{"compound": "a-SiO2 (4.1 OH/nm²)", "system": "C atom (in C6H14NSi; bonded to 2 H and 2 C; one of 2 alike) of the adsorbed product of the step O-H* + SiMe3(NC4H8) → O-SiMe2(NC4H8)* + CH4, coverage 0.69 per nm²", "method": "r2SCAN on r2SCAN+rVV10 geometries", "remark": "one small patch, and a learned potential made the glass; the surface is metastable, as it has a lower form; the product may have lower forms", "ground-state Bader charge of C [e]": 0.04, "final-state partial charge on C from Bader analysis, including the charge of the core hole [e]": -1.06, "increase in the adsorbate's Bader electron population with the core hole (an overestimate of the charge transfer)": 0.06, "range of initial-state C 1s core-level shifts among like atoms (max − min) [eV]": 0.10}
{"compound": "HNMe2 adsorbed on bare bixbyite In2O3(111)", "system": "coverage 0.56 per nm², intact", "method": "r2SCAN+rVV10", "min. d(N–In), adsorbate N to surface In [Å]": 2.33, "largest change in carbon-nitrogen bond length on adsorption [Å]": 0.018, "largest change in carbon-hydrogen bond length on adsorption [Å]": -0.011}
{"compound": "otherwise H-terminated 4H-SiC(0001) with bilayer steps", "system": "reaction SiCl3CH3(g) → SiCl2CH3* + Cl* (dissociative adsorption) at two neighbouring atoms of a step's edge (bare C and bare C), 2.62 nm² cell", "method": "rev-vdW-DF2//r2SCAN+rVV10", "remark": "r2SCAN+rVV10 missed its lab check on barriers; a spin crossing wasn't calculated; the saddle may be that of another motion", "apparent barrier referenced to separated reactants [eV]": 0.69, "reverse activation energy [eV]": 1.96}
{"compound": "the gas-phase dissociative ionization e⁻ + ScCl2I → ScCl2⁺ + I + 2 e⁻", "method": "B2GP-PLYP-D3(BJ)//ωB97X-D3(BJ)", "remark": "not checked against measurements", "E_th (thermochemical, 0 K) [eV]": 10.92}